formula	symmetry	system	functional	remark	result
Al2B3As3Sb2	Imm2, No. 44	at 8 GPa	DFT-PBEsol	-	volume 17 Å³ per atom
BaAg2InSn	I-4m2, No. 119	-	optB86b-vdW	-	volume 27 Å³ per atom
HfTiCu	I4mm, No. 107	+3% uniaxial strain along [100], other dimensions held	PET-OMat-S (machine-learned potential)	-	energy relative to the unstrained cell 8.390 meV/atom; uniaxial stress, positive in tension 5.113 GPa
AuHg2AlS4	I-42m, No. 121	-	DFT-PBEsol	without LO-TO splitting	top optical phonon 406 cm⁻¹
SrSeO4	I41/a, No. 88	-1.5% biaxial strain in the (001) plane	DFT-PBEsol	-	lowest optical phonon at the zone centre (negative if imaginary) 100.3 cm⁻¹; mean electronic relative permittivity 3.227; long-wavelength refractive index (mean over directions) 1.796; birefringence (extraordinary less ordinary index) -0.014
MgB2SiN4	I-42m, No. 121	-	DFT-r2SCAN	-	energy of formation -0.9 eV per atom
Cd3HgSeTe3	R3m, No. 160	-	vdW-DF2	-	energy of formation -0.4 eV per atom
FeRh4	I4/m	-	DFT-HSE06	not the ground state	density of states within about 0.4 eV of the Fermi level 0.663 states/eV per atom; spin polarisation near the Fermi level 7.10 %; largest spin moment on one atom 3.721 μB